| crystal | space group | system | experimental value | theory | remark | result |
|---|---|---|---|---|---|---|
| ZrO2 | Pca21 | interstitial Ru | - | DD-RSH-CAM | a lower state may be missing; less sure for a partly filled d or f shell; this method missed its lab check | (4+/3+) charge transition level above the VBM 1.79 eV; (4+/3+) charge transition level below the CBM 4.68 eV; (3+/2+) charge transition level above the VBM 2.45 eV; (3+/2+) charge transition level below the CBM 4.01 eV; (2+/0) charge transition level above the VBM 4.42 eV; (2+/0) charge transition level below the CBM 2.05 eV |
| 4H-SiC | P63mc | Al on C's site, on the 2b site with 4 Si neighbours at a mean 1.88 Å | - | r2SCAN with HSE06 band edges | a lower state may be missing; a charge may not be stable; the host's gap may be too narrow; this method missed its lab check | (2+/+) charge transition level above the VBM 0.88 eV; (2+/+) charge transition level below the CBM 2.26 eV |
| ZnInGaO4 | R3m | Sr_Ga center | - | DD-RSH-CAM | a lower state may be missing; the carriers may be the host's own; a charge may not be stable; the host's gap may be too wide; this method missed its lab check | (+/0) charge transition level above the VBM 0.57 eV; (+/0) charge transition level below the CBM 3.90 eV |
| AlN | - | Zr_Al–V_Al pair, most stable geometry for each charge state | - | r²SCAN | not checked against measurements | (-/2-) charge transition level above the VBM 1.97 eV; pressure derivative of the (-1/-2) level position above the valence-band maximum 4 meV/GPa; pressure derivative of the (-1/-2) level depth below the conduction-band minimum 38 meV/GPa |
| GaAs | - | Ni_i center | - | G0W0@r2SCAN + r2SCAN relaxation energies | a lower state may be missing; spin-orbit coupling matters here, and is left out; less sure for a partly filled d or f shell; not converged with the cell's size; not checked against measurements | (+/0) charge transition level above the VBM 0.42 eV |
| substrate-free 1L 2H-MoSe2 containing an intralayer Cr interstitial | - | - | - | HSE06 | the same atoms are lower as another defect; such values missed their lab check | (0/-) charge transition level above the VBM 1.68 eV; (0/-) charge transition level below the CBM 0.30 eV; (0/-1) charge transition level relative to the vacuum level -4.04 eV |
| N_S/V_S complex (vacancy on the opposite side of the layer) in free-standing monolayer 2H-MoS2 | - | - | - | r2SCAN+rVV10+SOC | such values missed their lab check | (+/0) charge transition level above the VBM 0.49 eV; (+/0) charge transition level below the CBM 1.24 eV; (+1/0) charge transition level relative to the vacuum level -5.63 eV; (0/-) charge transition level above the VBM 1.41 eV; (0/-) charge transition level below the CBM 0.32 eV; (0/-1) charge transition level relative to the vacuum level -4.71 eV |
| monoclinic As2Se3 | - | Ge_Se center, 4e position, CN = 2 (As), average neighbour distance 2.43 Å | - | HSE06 | a charge may not be stable | (0/-) charge transition level above the VBM 1.28 eV; (0/-) charge transition level below the CBM 0.78 eV; (-/2-) charge transition level above the VBM 1.51 eV; (-/2-) charge transition level below the CBM 0.55 eV |
| rhombohedral GeTe | - | Ta_Ge center | - | HSE06 | spin-orbit coupling matters here, and is left out; less sure for a partly filled d or f shell; a charge may not be stable; this method missed its lab check | (3+/+) charge transition level above the VBM 0.13 eV; (3+/+) charge transition level below the CBM 0.60 eV |
| hexagonal La2O3 | P-3m1 | Au_i center | - | HSE06 | a lower state may be missing; spin-orbit coupling matters here, and is left out; less sure for a partly filled d or f shell; r2SCAN misplaces the host's 4f levels; the host's gap may be too narrow; this method missed its lab check | (3+/+) charge transition level above the VBM 1.44 eV; (3+/+) charge transition level below the CBM 3.84 eV; (+/-) charge transition level above the VBM 2.92 eV; (+/-) charge transition level below the CBM 2.35 eV |
| monoclinic HfO2 | - | F_i–H_i pair, net magnetization 1 μB (q = -1), 0 μB (q = -2), metastable geometry for q = -2 | - | DD-r2SCAN | one charge is never the lowest (negative U); the pair isn't bound at some charges | (-/2-) charge transition level above the VBM 6.36 eV; (-/2-) charge transition level below the CBM 0.22 eV |
| β-Ga2O3 | - | Pd_Ga center, most stable geometry for each charge state | - | HSE06 | not checked against measurements | (0/-) charge transition level above the VBM 3.13 eV; pressure derivative of the (0/-1) level position above the valence-band maximum 30 meV/GPa; pressure derivative of the (0/-1) level depth below the conduction-band minimum 17 meV/GPa |
| zinc-blende CdS | F-43m | As on Cd's site | - | r2SCAN with HSE06 band edges + a hydrogenic model with r2SCAN's band mass | - | (+/0) charge transition level above the VBM 2.08 eV; (+/0) charge transition level below the CBM 0.03 eV |
| rutile GeO2 | P42/mnm | As_O center | - | G0W0@r2SCAN + r2SCAN relaxation energies | an unsure finite-size correction; the host's gap may be too narrow; not converged with the cell's size; not checked against measurements | (3+/+) charge transition level above the VBM 2.76 eV |
| one N atom replacing one O atom in amorphous In-Ga-Zn oxide (In:Ga:Zn atomic ratio 1:3:2) | - | O site originally coordinated by Ga (1.89 Å) and three Zn (1.99, 1.99 and 2.00 Å) | - | r²SCAN | a learned potential made the glass; not checked against measurements, and a related check on crystals missed; one site in one model | (+/-) charge transition level above the VBM 0.86 eV |
| 2H-WSe2 | - | Ge_Se center | - | r2SCAN+rVV10 with HSE06 band edges | - | (0/-) charge transition level above the VBM 0.47 eV; (0/-) charge transition level below the CBM 1.03 eV; (-/2-) charge transition level above the VBM 1.12 eV; (-/2-) charge transition level below the CBM 0.39 eV |
| α-Al2O3 | R-3c | S_O center | - | G0W0@r2SCAN + r2SCAN relaxation energies | an unsure finite-size correction; the host's gap may be too narrow; not converged with the cell's size; not checked against measurements | (4+/2+) charge transition level above the VBM 1.57 eV |
| Te adatom on a freestanding 2H-WTe2 monolayer | - | - | - | r2SCAN+rVV10 | the carrier is lower when delocalised; such values missed their lab check | (0/-) charge transition level above the VBM 1.65 eV; (0/-) charge transition level below the CBM -0.47 eV; (0/-1) charge transition level relative to the vacuum level -3.23 eV |
| OH on N's site in free-standing monolayer h-BN | - | - | - | r2SCAN+rVV10+SOC | such values missed their lab check | (2+/0) charge transition level above the VBM -0.66 eV; (+2/0) charge transition level relative to the vacuum level -6.70 eV |
| extra Mo atom in borosilicate glass with four B to 15 Si | - | average of the lowest-energy sites of the cells | - | DD-PBE0 on r2SCAN geometries | not checked against measurements; the glass is a bond-switching model | (3+/2+) charge transition level above the VBM 2.22 eV; (2+/+) charge transition level above the VBM 4.63 eV; (+/0) charge transition level above the VBM 7.07 eV |
| rhombohedral LaAlO3 | R-3c | N on O's site, in its lowest form at each charge | - | r²SCAN | not checked against measurements | (0/-) charge transition level above the VBM 1.26 eV |
| GaAl7N8 | Cm | Co on Ga's site, an ordered alloy | - | HSE06 | less sure for a partly filled d or f shell; the host's gap may be too narrow; this method missed its lab check | (+/0) charge transition level above the VBM 0.50 eV; (+/0) charge transition level below the CBM 4.73 eV; (0/-) charge transition level above the VBM 2.04 eV; (0/-) charge transition level below the CBM 3.19 eV |
| InAs | - | Mn_In center | InAs (F-43m): defect level above the valence band = 23 meV (for Mn, acceptor, InMnAs alloy film, acceptor concentration up to 1.0e18 cm-3) | DD-RSH-CAM | spin-orbit coupling matters here, and is left out; may be too deep; less sure for a partly filled d or f shell; this method missed its lab check | (0/-) charge transition level above the VBM 0.15 eV; (0/-) charge transition level below the CBM 0.38 eV |
| beta-Si3N4 | P63/m | O_N–O_N pair, most stable geometry for each charge state | - | HSE06 | the pair may not be bound; its two charges lie on unlike sites or axes; not checked against measurements | (2+/0) charge transition level above the VBM 3.09 eV; pressure derivative of the (+2/0) level position above the valence-band maximum 29 meV/GPa; pressure derivative of the (+2/0) level depth below the conduction-band minimum -15 meV/GPa |